Computed values

α-quartz silicon dioxide (#154), Ga_Si, charge +1, spin 1, about C1 symmetry, nucleus: O with 1 Si at 1.69 Å and 1 Ga at 1.93 Å, with the most spin, mean of 2 alike by DD-PBE0 on HSE06 geometries (remark: HSE06, which gave the structure, may spread the hole too far) -> ¹⁷O isotropic hyperfine coupling constant -32.7 MHz, ¹⁷O anisotropic HFCC A_aniso (A∥ = A_iso + 2A_aniso) -67.1 MHz, ¹⁷O CQ -14.4 MHz, integrated spin magnetization in the atom's Voronoi volume 0.895 electrons
InGaZnO4 (IGZO) (#10), Vac_Ga–Al_Ga pair, Ga and Zn ordered in rows, charge -2, spin 1/2, about Cs symmetry, nucleus: O with 1 Al at 1.81 Å and 2 Zn at 1.90 Å, 2.57 Å from the atom with the most spin by DD-PBE0 on HSE06 geometries -> ¹⁷O isotropic hyperfine coupling constant -29.3 MHz, ¹⁷O anisotropic HFCC A_aniso (A∥ = A_iso + 2A_aniso) -23.7 MHz, ¹⁷O CQ 3.17 MHz, integrated spin magnetization in the atom's Voronoi volume 0.141 electrons
rutile titania (#136), Cu_Ti, charge +2, spin 5/2, about C1 symmetry, nucleus: O with 3 Ti at 1.91 to 2.00 Å, 3.51 Å from the atom with the most spin, mean of 2 alike by r2SCAN on HSE06 geometries (remark: a lower, rearranged state exists; in a test radical the isotropic part was over 25% off the all-electron value) -> ¹⁷O isotropic hyperfine coupling constant -1.70 MHz, ¹⁷O anisotropic HFCC A_aniso (A∥ = A_iso + 2A_aniso) -1.23 MHz
monoclinic HfO2 (P21/c), N on O's site next to N on O's site, charge +1, spin 1/2, on the O site with 3 Hf at a mean 2.08 Å and the O site with 3 Hf at a mean 2.08 Å, about C1 symmetry, nucleus: O with 4 Hf at 2.15 to 2.26 Å, 5.03 Å from the atom with the most spin by r2SCAN on HSE06 geometries (remark: in a test radical the isotropic part was over 25% off the all-electron value) -> ¹⁷O isotropic hyperfine coupling constant -6.32 MHz, ¹⁷O anisotropic HFCC A_aniso (A∥ = A_iso + 2A_aniso) -1.27 MHz
tetragonal germanium oxide, Vac_O–N_O pair, charge +2, spin 1/2, about C2v symmetry, nucleus: O with 3 Ge at 1.87 to 1.93 Å, 2.77 Å from the atom with the most spin, mean of 4 alike by DD-PBE0 on HSE06 geometries -> ¹⁷O isotropic hyperfine coupling constant -0.65 MHz, ¹⁷O anisotropic HFCC A_aniso (A∥ = A_iso + 2A_aniso) -1.73 MHz, ¹⁷O CQ 7.61 MHz, integrated spin magnetization in the atom's Voronoi volume 0.007 electrons
bixbyite indium sesquioxide (#206), Sc_In, charge +1, spin 1/2, on the In site with 6 O at a mean 2.19 Å, about C1 symmetry, nucleus: O with 3 In at 2.10 to 2.28 Å and 1 Sc at 2.17 Å, 2.67 Å from the atom with the most spin by hybrid DFT (HSE06) -> ¹⁷O isotropic hyperfine coupling constant -10.4 MHz, ¹⁷O anisotropic HFCC A_aniso (A∥ = A_iso + 2A_aniso) -20.4 MHz, ¹⁷O CQ -3.85 MHz, asymmetry of the EFG tensor 0.47, integrated spin magnetization in the atom's Voronoi volume 0.118 electrons, net s-electron spin within the atom's projector augmented-wave sphere 0.002 electrons
sinoite (disilicon dinitride oxide), Vac_O, charge +1, spin 1/2, about Cs symmetry, nucleus: O with 2 Si at 1.62 to 1.63 Å, 4.13 Å from the atom with the most spin, mean of 2 alike by DD-PBE0 on HSE06 geometries (remark: this charge is never the stable one) -> ¹⁷O isotropic hyperfine coupling constant -1.50 MHz, ¹⁷O anisotropic HFCC A_aniso (A∥ = A_iso + 2A_aniso) -0.50 MHz, ¹⁷O CQ -5.51 MHz, integrated spin magnetization in the atom's Voronoi volume 0.003 electrons
corundum (aluminium oxide), Al_i, charge +2, spin 1/2, about C3 symmetry, nucleus: O with 4 Al at 1.85 to 1.97 Å, 4.34 Å from the atom with the most spin, mean of 3 alike by r2SCAN on HSE06 geometries (remark: this charge is never the stable one; in a test radical the isotropic part was over 25% off the all-electron value) -> ¹⁷O isotropic hyperfine coupling constant -7.87 MHz, ¹⁷O anisotropic HFCC A_aniso (A∥ = A_iso + 2A_aniso) -0.67 MHz
HfZrO4 (HZO) (#7), La_Hf, polar orthorhombic phase, Hf and Zr in alternate (001) planes, charge 0, spin 1/2, about C1 symmetry, nucleus: O with 1 Hf at 2.02 Å, 1 Zr at 2.15 Å, 1 O at 2.28 Å and 1 La at 2.51 Å, 2.28 Å from the atom with the most spin by DD-PBE0 on HSE06 geometries (remark: a lower, rearranged state exists; the defect's images may have set the spin's place) -> ¹⁷O isotropic hyperfine coupling constant -43.9 MHz, ¹⁷O anisotropic HFCC A_aniso (A∥ = A_iso + 2A_aniso) -63.0 MHz, ¹⁷O CQ -6.31 MHz, integrated spin magnetization in the atom's Voronoi volume 0.392 electrons
wurtzite zinc(II) oxide, Mn_Zn, charge +1, spin 2, about Cs symmetry, nucleus: O with 1 Mn at 1.90 Å and 3 Zn at 2.02 to 2.07 Å, 1.9 Å from the atom with the most spin by PBEsol on HSE06 geometries -> ¹⁷O isotropic hyperfine coupling constant -7.18 MHz, ¹⁷O anisotropic HFCC A_aniso (A∥ = A_iso + 2A_aniso) 2.26 MHz, ¹⁷O CQ -1.72 MHz, integrated spin magnetization in the atom's Voronoi volume 0.077 electrons
monoclinic zirconium oxide, As_O, charge 0, spin 1/2, on the O site with 3 Zr at a mean 2.09 Å, about C1 symmetry, nucleus: O with 4 Zr at 2.18 to 2.27 Å, 2.81 Å from the atom with the most spin by hybrid DFT (HSE06) (remark: this charge is never the stable one) -> ¹⁷O isotropic hyperfine coupling constant -40.7 MHz, ¹⁷O anisotropic HFCC A_aniso (A∥ = A_iso + 2A_aniso) -9.92 MHz, ¹⁷O CQ -0.56 MHz, asymmetry of the EFG tensor 0.59, integrated spin magnetization in the atom's Voronoi volume 0.076 electrons, net s-electron spin within the atom's projector augmented-wave sphere 0.005 electrons
MgO (Fm-3m), vacancy of Mg, charge +2, spin 2, about D4h symmetry, nucleus: O with 5 Mg at 2.07 to 2.10 Å, 3.0 Å from the atom with the most spin, mean of 2 alike by r2SCAN on HSE06 geometries (remark: HSE06, which gave the structure, may spread the hole too far; in a test radical the isotropic part was over 25% off the all-electron value) -> ¹⁷O isotropic hyperfine coupling constant -8.97 MHz, ¹⁷O anisotropic HFCC A_aniso (A∥ = A_iso + 2A_aniso) -7.23 MHz
β-gallia, Vac_Ga, charge -2, spin 1/2, on the Ga site with 4 O at a mean 1.84 Å, about Cs symmetry, nucleus: O with 4 Ga at 1.87 to 2.10 Å, 2.72 Å from the atom with the most spin, mean of 2 alike by hybrid DFT (HSE06) (remark: the state is in doubt) -> ¹⁷O isotropic hyperfine coupling constant -4.24 MHz, ¹⁷O anisotropic HFCC A_aniso (A∥ = A_iso + 2A_aniso) -4.94 MHz, ¹⁷O CQ -2.33 MHz, asymmetry of the EFG tensor 0.33, integrated spin magnetization in the atom's Voronoi volume 0.025 electrons, net s-electron spin within the atom's projector augmented-wave sphere 0.001 electrons
tetragonal SrTiO3 (I4/mcm), Al on Ti's site, charge +1, spin 1, about C1 symmetry, nucleus: O with 1 Al at 1.94 Å, 1 Ti at 2.15 Å and 3 Sr at 2.75 to 2.82 Å, with the most spin, mean of 2 alike by PBEsol on HSE06 geometries (remark: some of the distortion may be the host's own) -> ¹⁷O isotropic hyperfine coupling constant -7.69 MHz, ¹⁷O anisotropic HFCC A_aniso (A∥ = A_iso + 2A_aniso) -32.0 MHz, ¹⁷O CQ -6.80 MHz, integrated spin magnetization in the atom's Voronoi volume 0.436 electrons
4H-SiC (P63mc), N on C's site next to interstitial O, 4H polytype, charge 0, spin 1/2, on the quasi-cubic site of C, about Cs symmetry, nucleus: O with 1 C at 1.41 Å and 2 Si at 1.62 to 2.07 Å, part of the defect, 1.62 Å from the atom with the most spin by PBEsol on HSE06 geometries (remark: this charge is never the stable one) -> ¹⁷O isotropic hyperfine coupling constant -16.4 MHz, ¹⁷O anisotropic HFCC A_aniso (A∥ = A_iso + 2A_aniso) -0.15 MHz, ¹⁷O CQ -8.34 MHz, integrated spin magnetization in the atom's Voronoi volume 0.006 electrons
rutile stannic oxide (#136), Fe_Sn, charge 0, spin 2, about D2h symmetry, nucleus: O with 3 Sn at 2.05 to 2.07 Å, 4.69 Å from the atom with the most spin, mean of 2 alike by hybrid DFT (HSE06) -> ¹⁷O isotropic hyperfine coupling constant -1.80 MHz, ¹⁷O anisotropic HFCC A_aniso (A∥ = A_iso + 2A_aniso) -0.37 MHz, ¹⁷O CQ 6.53 MHz, asymmetry of the EFG tensor 0.19, integrated spin magnetization in the atom's Voronoi volume 0.007 electrons, net s-electron spin within the atom's projector augmented-wave sphere 0.001 electrons